Calculated properties

inward diffusion of O at the Si-terminated tetragonal MoSi2(112) surface, the most weakly bound atom of an adsorbed layer of 9.7 O atoms/nm² (8 per cell), with the others left on the surface, from its most stable site up to 2.15 Å deep to that 2.15 to 4.3 Å deep by BEEF-vdW on rescaled rev-vdW-DF2 geometries (remark: not checked against measurements; the layer reconstructs the surface, and other reconstructions may be lower; a whole plane shifted sideways, so it may depend on the slab's size; metastable, as a structure with a displaced host atom lies over 1 eV lower; not the effective barrier, as the route passes a lower minimum that would trap the atom) -> saddle-point energy relative to the initial site, ZPE not included 3.31 eV
O migration toward the Co/Si-terminated (110) face of CoSi2 from just beneath it, weakest-bound O_ads of 4 per cell (4.9 atoms nm⁻²), starting 2.15–4.3 Å below the surface and ending in the first 2.15 Å below it, both at minimum-energy sites, coadsorbates staying on the surface by r²SCAN+rVV10 on rescaled rev-vdW-DF2 geometries (remark: not checked against measurements; not the effective barrier, as the route passes a lower minimum that would trap the atom) -> saddle-point energy relative to the initial site, ZPE not included 0.67 eV
fluorine outdiffusion at the molybdenum (100) surface, weakest-bound F_ads of 8 per cell (10.1 atoms nm⁻²), starting 2.15–4.3 Å below the surface and ending in the first 2.15 Å below it, both at minimum-energy sites, coadsorbates staying on the surface by r²SCAN+rVV10 on rescaled rev-vdW-DF2 geometries (remark: not checked against measurements; not the effective barrier, as the route passes a lower minimum that would trap the atom) -> saddle-point energy relative to the initial site, ZPE not included 0.06 eV
outward diffusion of N at the Ru(10-11) surface, the most weakly bound atom of an adsorbed layer of 4.5 N atoms/nm² (3 per cell), with the others left on the surface, from its most stable site 2.15 to 4.3 Å deep to that up to 2.15 Å deep by r²SCAN+rVV10 on rescaled rev-vdW-DF2 geometries (remark: not checked against measurements; not the effective barrier, as the route passes a lower minimum that would trap the atom) -> saddle-point energy relative to the initial site, ZPE not included 1.25 eV
near-surface H diffusion into the Si-terminated Mo3Si(110) slab, 1.5 H atoms/nm², from the lowest-energy site within 2.15 Å below the surface to the lowest-energy site at a depth of 2.15–4.3 Å by RPBE on rescaled rev-vdW-DF2 geometries (remark: not checked against measurements; not the effective barrier, as the route passes a lower minimum that would trap the atom) -> saddle-point energy relative to the initial site, ZPE not included 0.60 eV
O migration toward the Al/Co-terminated (110) face of CoAl from just beneath it, weakest-bound O_ads of 7 per cell (10.3 atoms nm⁻²), starting 2.15–4.3 Å below the surface and ending in the first 2.15 Å below it, both at minimum-energy sites, coadsorbates staying on the surface by RPBE on rescaled rev-vdW-DF2 geometries (remark: not checked against measurements; magnetic, but relaxed without spin; not the effective barrier, as the route passes a lower minimum that would trap the atom) -> saddle-point energy relative to the initial site, ZPE not included 0.13 eV
F migration toward the Si/Ti-terminated (210) face of TiSi from just beneath it, axes b < c < a, 1.0 F atoms/nm², from its most stable site 2.15 to 4.3 Å deep to that up to 2.15 Å deep by r²SCAN+rVV10 on rescaled rev-vdW-DF2 geometries (remark: not checked against measurements; the saddle leads to a state with a displaced host atom; not the effective barrier, as the route passes a lower minimum that would trap the atom) -> saddle-point energy relative to the initial site, ZPE not included 0.70 eV
near-surface F diffusion into the Sc-terminated ScSi(010) slab, axes c < a < b, the most weakly bound atom of an adsorbed layer of 5.2 F atoms/nm² (3 per cell), with the others left on the surface, from its most stable site up to 2.15 Å deep to that 2.15 to 4.3 Å deep by r²SCAN+rVV10 on rescaled rev-vdW-DF2 geometries (remark: not checked against measurements; not the effective barrier, as the route passes a lower minimum that would trap the atom) -> saddle-point energy relative to the initial site, ZPE not included 0.27 eV
F diffusion into the Pd(111) surface, initial state: most stable surface site, final state: most stable subsurface site down to 2.15 Å, moving atom: the most weakly adsorbed of 6 F per cell (10.1 nm⁻²), others remain adsorbed by RPBE on rescaled rev-vdW-DF2 geometries (remark: not checked against measurements; metastable, as a structure with a displaced host atom lies lower; the saddle leads to a state with a displaced host atom; not the effective barrier, as the route passes a lower minimum that would trap the atom) -> saddle-point energy relative to the initial site, ZPE not included 0.46 eV